Simulation summary

- antipolar orthorhombic (Pbca) HfO2 with Sc on 12.5% of the cation sites and W on 6.25% of the cation sites, stress-free, one quasi-random Hf26Sc4W2O64 cell: r²SCAN+rVV10 (remark: not checked against measurements) ΔE vs. Pca2_1 -12.7 meV per formula unit
- 2H-aluminum nitride, Mg–Mg complex (Mg_Al–Mg_Al), charge -1, spin 1/2, about Cs symmetry, nucleus: Al with 4 N at 1.86 to 1.89 Å, 1.86 Å from the atom with the most spin, mean of 2 alike: DD-PBE0 on HSE06 geometries ²⁷Al C_Q 3.07 MHz, spin-up minus spin-down electron count in the atom's Voronoi cell -0.002 electrons
- initially bare Si(100), with buckled dimers (p(2×2)), then modified (added HBr: 6.8 per nm²), recoil ejection of SiBr3(SiH) from the surface, kick along the outward normal to the group SiBr3(SiH) as a whole, which has 2 Si-Si bonds to the surface and whose Si lies 3.10 Å below the highest atom, 1.18 nm² cell at 0 K, one trajectory after a recoil of 7.341 eV: r²SCAN molecular dynamics sphere-integrated magnetic moment on the SiBr₃(SiH) fragment after 453.15 fs 0.00 μ_B, sphere-integrated magnetic moment on the SiBr₃(SiH) fragment after 614.63 fs 0.00 μ_B
- amorphous HfO2 with 6.7 OH per nm², then modified (OH replaced by Br: 3.3 per nm²), recoil ejection of Hf from the surface, kick along the outward normal to the Hf atom, which has 5 Hf-O and 2 Hf-Br bonds to the surface and lies 3.55 Å below the highest atom, 1.19 nm² cell at 0 K, one trajectory after a recoil of 22.43 eV, the departing fragment being the kicked atoms with any ligands that hung on them, less any that have broken away: r²SCAN molecular dynamics (remark: may be off, as the trajectory didn't conserve energy well; a learned potential made the glass) kinetic energy of the leaving fragment in the normal direction, t = 11.8 fs 19.73 eV, kinetic energy of the leaving fragment in the normal direction, t = 22.3 fs 15.92 eV, kinetic energy of the leaving fragment in the normal direction, t = 35.8 fs 12.39 eV, kinetic energy of the leaving fragment in the normal direction, t = 49.3 fs 10.52 eV, kinetic energy of the leaving fragment in the normal direction, t = 64.64 fs 9.37 eV, kinetic energy of the leaving fragment in the normal direction, t = 80.17 fs 8.62 eV
- zirconium-doped 2H-MoS₂ (P63/mmc) at a doping concentration of 2.3×10²¹ cm⁻³ (12.5% of Mo sites), bulk layered compound, periodic impurities in the neutral charge state, lattice vectors from r2SCAN+rVV10 before doping, SOC off: TASK on r²SCAN+rVV10 geometries (remark: the same calculation in HSE06 missed its lab check) optical (conductivity) effective mass of holes in the c direction (undoped host, RBA, same carrier density) 1.73 mₑ, rigid-band basal-plane (⊥ c) hole optical mass of the dopant-free host at the same carrier concentration 0.889 mₑ
- θ-aluminum oxide, N–vacancy complex (N_O–V_O), most stable configuration on the diffusion path: DFT (PBEsol) (remark: a rival form or path lies close; not checked against measurements) Ω_rel for q = -1 with E_F at the valence-band maximum 1.6 Å^3, relaxation volume ΔV_rel of the -1 charge state, Fermi energy at the conduction band edge -5.6 Å^3
- pre-reactive complex for gas-phase ligand exchange between InH(CH₃)₂ and BH₃ to form InH₂(CH₃) and BH₂CH₃, total electron spin 0: ωB97X-D3(BJ) distance between the B and C atoms that become bonded in the reaction 3.74 Å, MBO(B–C) for the bond formed during the reaction 0.00
- In-substituted GaN (P63mc, Ga-site dopant fraction 1.39%, dopant density 6.1×10²⁰ cm⁻³), periodic neutral impurities, r2SCAN lattice of the undoped host, spin-orbit coupling neglected: r2SCAN meta-GGA (remark: not checked against measurements) host-band free-carrier count per dopant 0.00
- amorphous InGaZnO4, O atom (of a hydroxyl; neighbours Ga at 1.91 Å (which has 4 O), Ga at 2.12 Å (5 O); H at 0.967 Å; 0.97 Å from the defect) at interstitial H (charge -1; as a hydroxyl; nearest metals Ga at 2.6 Å, Ga at 2.7 Å, In at 2.9 Å, Ga at 3.0 Å and Ga at 3.4 Å): LAK ΔSCF on r²SCAN geometries (remark: a learned potential made the glass; metals trap two of the electrons, and in HSE06 such forms are almost never as stable as charge +1; includes a lasting rearrangement of the glass; without the cell's charged background, about 0.2 eV higher per unit of positive charge) E_B(O 1s) − ⟨E_B(O 1s, defect-free film)⟩ 1.47 eV
- wurtzite GaN [P63mc], F on N's site next to Zn on Ga's site, charge 0, spin 1/2, about C1 symmetry, nucleus: N with 4 Ga at 1.93 to 1.95 Å, 1.95 Å from the atom with the most spin: r²SCAN on HSE06 geometries (remark: this charge is never the stable one) e²Qq/h (¹⁴N) 0.14 MHz, spin-up minus spin-down electron count in the atom's Voronoi cell 0.077 electrons
- GaAl3P4 [P-43m], interstitial Si, an ordered alloy: DD-RSH-CAM (remark: a lower state may be missing; a charge may not be stable; this method missed its lab check) double acceptor level (2−/−) above E_v 2.42 eV, double acceptor level (2−/−) below E_c 0.04 eV
- Bi diffusion along the coincident-site Cu(111)/TaN(0001) heterointerface (N-terminated, WC-type TaN), 4:3 lattice match, 30° rotation, strains of -0.6% and -0.6% in TaN: RPBE (remark: the same calculation in r2SCAN missed its lab check; an idealized interface) energy of the segregated solute minus that at its most stable site in bulk Cu -0.30 eV
- a-In–Ga–Zn–O with cation ratio In:Ga:Zn = 1:3:2, O atom (bonded to 1 In and 2 Ga; 3.75 Å from the defect) at interstitial H (charge +1; as a hydroxyl; nearest metals Ga at 2.4 Å, In at 2.5 Å, In at 2.5 Å, Zn at 2.7 Å and Ga at 2.9 Å): r2SCAN meta-GGA (remark: such values missed their lab check; a learned potential made the glass) oxygen-17 quadrupolar coupling C_Q 5.19 MHz, EFG asymmetry parameter η 0.46
- slab model of the antipolar orthorhombic Pbca ZrO₂ (001) surface (free-standing, 6 cation layers), indexed on a 10.1 × 5.3 × 5.1 Å cell, bare, doped with 2 N for O and 1 O vacancy per 53 Å² cell, dopants in the outermost cation layer: PBEsol on r²SCAN+rVV10 geometries (remark: the same calculation in r2SCAN+rVV10 missed its lab check; includes a lasting rearrangement of the host; the doped film is only metastable with the dopants in the middle; includes a rearrangement of a face with the dopants in the middle) segregation energy E_seg relative to the slab center (negative = favorable) -0.524 eV per N
- a-In–Ga–Zn–O with cation ratio In:Ga:Zn = 2:1:2, O atom (bonded to 2 In and 1 Zn; 3.41 Å from the defect) at interstitial H (charge -1; as a hydroxyl; nearest metals Zn at 2.5 Å, In at 2.8 Å, In at 3.0 Å, In at 3.1 Å and Zn at 3.2 Å): HSE06 on r²SCAN geometries (remark: such values missed their lab check; a learned potential made the glass; metals trap two of the electrons, and in HSE06 such forms are almost never as stable as charge +1) oxygen-17 quadrupolar coupling C_Q 5.50 MHz
- the reaction CH3C(O)2CHC(CH3)O* → acac* + O* on Ir(100), acac: acetylacetonate: rev-vdW-DF2 (remark: not checked against measurements) reaction energy for separately adsorbed reactants and products -0.33 eV
- additional ruthenium atom in the amorphous Ge₂As₃Se₅ matrix, total cell charge +4, mean over cells of the lowest-energy site: r2SCAN meta-GGA (remark: a learned potential made the glass; charge or spin leaves the guest in some cells; the guest binds to a flaw of the glass in some cells) Q_B(Ru) 0.23 e, total magnetic moment 0.0 μ_B
- Si vacancy near the Al₂O₃/Si(001) interface, 1.8 Å into the Si from interface 2, the lower (001) face of Si against Al2O3, at a site bonded to 4 Si: HSE06 hybrid DFT (remark: one site in one model) integrated spin density in charge state +1 1 μ_B, shortest Si···Si separation across the vacancy, charge state +1 2.42 Å, Hirshfeld spin on the main spin-bearing atom, Si, q = +1 0.49 μ_B
- ZB indium phosphide, C–Sn complex (C_P–Sn_In), charge 0, C3v symmetry, atom: the defect's C, with 1 Sn and 3 In as neighbours: r2SCAN meta-GGA Einstein wavenumber ν̃_E in the stiffest direction with the remaining atoms held fixed 522 cm-1, Einstein wavenumber along the intermediate principal axis (all other atoms fixed) 490 cm-1, ν̃_E (softest axis, all other atoms fixed) 490 cm-1
- TiN(111) capped by a complete O layer occupying the sites the next N layer would take, one O in three bearing H, band of the antisymmetric Si-C stretch of CH3 bonded to Si (mixed with the rock of CH3 bonded to Si; 2 modes per cell) at the reacting site after the step O-H* + SiMe3(NMe2) → O-SiMe3* + HNMe2, cell area 0.9 nm²: rev-vdW-DF2 (remark: not checked against measurements; an idealized termination; the product may have lower forms) IR intensity per cell with the field normal to the surface 0.0 km/mol
- α-quartz SiO2 [P3221], S on O's site next to Sn on Si's site, net spin 0 μB at charge +2 and 1 μB at charge +1, in a metastable form at charge +2: DD-r²SCAN (remark: it has rearranged away from the named sites; one charge is never the lowest (negative U); a lower electronic state was found; such values missed their lab check) vertical luminescence energy for conduction-band electron capture, initial defect charge +2 4.65 eV, vertical excitation energy from the VBM to the defect level, initial charge state +2 5.93 eV
- β-ZrF₄(100) with one added ZrF₄ unit, ligand transfer F* + SOCl2 → Cl* + SOFCl, which hands Cl to the added Zr atom (originally bonded to 6 F), 1.54 nm² surface cell: transition-state theory on rev-vdW-DF2//r²SCAN+rVV10 (remark: r2SCAN+rVV10 missed its lab check on barriers; a higher saddle may lie on the way; the barrier may be largely the molecule's release from another site) log10 of the reaction rate per free site (s⁻¹) from the gas at 1 Torr and 150 °C -4.7, log10 of the reaction rate per free site (s⁻¹) from the gas at 1 Torr and 250 °C -3.7, log10 of the reaction rate per free site (s⁻¹) from the gas at 1 Torr and 350 °C -3.0, lg(k/s⁻¹) at 150 °C, reactant already adsorbed 0.7, lg(k/s⁻¹) at 250 °C, reactant already adsorbed 3.1, lg(k/s⁻¹) at 350 °C, reactant already adsorbed 4.7
- the reaction Sc(MeCp)3(g) + 1/3 Si3H8(g) → ScSi(s) + 3 cyclo[C(CH2)CHCHCHCH](g) + 17/6 H2(g): RPBE//rev-vdW-DF2 (remark: this method missed its lab check, putting depositions too far uphill) ZPE-uncorrected reaction energy (electronic energies only) 4.40 eV, reaction free energy at 200 °C with each gas at 1 bar 0.97 eV, reaction free energy at 300 °C with each gas at 1 bar 0.37 eV, reaction free energy at 400 °C with each gas at 1 bar -0.22 eV
- reaction Ru(C2H5)Cp(CO)2* → Ru(C2H5)(CO)2* + (Cp)* on Ru(10-15) precovered with 8.9 NH per nm², surface cell area 1.69 nm²: optB88-vdW//rev-vdW-DF2 (remark: the same calculation in rev-vdW-DF2 missed its lab check on clean surfaces' barriers; the barrier may be too high, as the path starts above the reactants' lowest state; only an estimate, as no saddle converged) activation barrier relative to the adsorbed reactant 2.45 eV, saddle-point energy with respect to the gaseous reactant 0.90 eV
- gaseous BeBr, name: beryllium monobromide: binary-encounter-Bethe (BEB) theory on G0W0 levels//ωB97X-D3(BJ) (remark: not checked against measurements) electron kinetic energy at the ionisation cross-section peak (E_peak) 56 eV
- gaseous Ga(iPr)3, name: triisopropylgallium: binary-encounter-Bethe (BEB) theory on G0W0 levels//ωB97X-D3(BJ) (remark: not checked against measurements) electron kinetic energy at the ionisation cross-section peak (E_peak) 72 eV
- Ge(100)-(2×1) with every dimer capped by one OH and one H, the OH groups aligned on one side of the row, surface Ge atom (bonded to H and 3 Ge; 1.6 Å below the adsorbate-free surface's top heavy atom) beside reacted SiH2Cl2 (split into Cl2H2OSi (with OH from the slab, with no bond to the surface) and H (on Ge)), coverage 0.78 × 10¹⁴ cm⁻²: r²SCAN ΔSCF on r²SCAN+rVV10 geometries (remark: its lab check passed, but had no case like this; a 3p hole stands in for the 3d one; other products may be lower) BE(Ge 3d5/2) relative to E_vac of the surface prior to adsorption (single-line experimental calibration) 33.97 eV, Ge 3d5/2 CLS relative to the substrate component 0.13 eV, Ge 3d5/2 BE shift from the substrate line (initial-state part only) -0.05 eV, final-state term of ΔE_B(Ge 3d5/2) relative to the substrate peak 0.18 eV
- zinc-blende SiGe, Mn dopant on a Si site (Mn_Si), an ordered alloy, charge -1, spin 2, about Cs symmetry, nucleus: Si with 4 Ge at 2.39 to 2.41 Å, 3.94 Å from the atom with the most spin, mean of 2 alike: DD-PBE0 on HSE06 geometries (remark: may be spin-contaminated) spin-up minus spin-down electron count in the atom's Voronoi cell -0.006 electrons
- amorphous In-Ga-Zn oxide (In:Ga:Zn = 10:1:1), O atom (neighbours Ga at 1.87 Å (which has 4 O), Zn at 1.89 Å (4 O), In at 2.24 Å (5 O), In at 2.55 Å (5 O)), defect-free, quenched sample 7, 1 eV broadening, energy scale calibrated to ZnO's measured peak: r²SCAN with a full core hole (remark: not checked against measurements; a learned potential made the glass) oxygen K-edge photoabsorption cross section at peak 1 of 3 1.19 Mb, maximum cross-section σ_max of O K-edge absorption peak 2 of 3 0.82 Mb, O K-edge NEXAFS cross section at the 3rd of 3 maxima 0.44 Mb
- reaction Al(acac)Cl* → Al(acac)* + Cl* on Al/Cu-terminated θ-CuAl2(101), acac: acetylacetonate: RPBE//rev-vdW-DF2 (remark: this method puts whole depositions too far uphill) reaction energy for separately adsorbed reactants and products 0.46 eV
- anatase TiO2 [I41/amd], N on O's site, net spin 2 μB at charge +3 and 1 μB at charge +2, in a metastable form at charge +2: r2SCAN meta-GGA (remark: one charge is never the lowest (negative U); such barriers missed their lab check, and real ones can be far lower) classical barrier to electron trapping by the defect in charge state +3, from configuration-coordinate curves 0.00 eV, Marcus barrier for electron capture in charge state +3 0.00 eV
- glassy GeSe₂, one Ne atom, at one cell's bottleneck, in a ring of 10 Ge and 10 Se atoms, centred 2.53 Å from the nearest atom of the undisturbed glass, closest contact Ne to Se 2.77 Å: PBE0-D3(BJ) on r²SCAN+rVV10 geometries (remark: not checked against measurements; a learned potential made the glass; the top is approximate, as no saddle converged) permeation activation energy E_P (maximum along the most favorable pathway through the glass, measured from the free gas) 0.41 eV, migration barrier from the lowest-energy site to the highest saddle point on the most favorable path through the glass 0.48 eV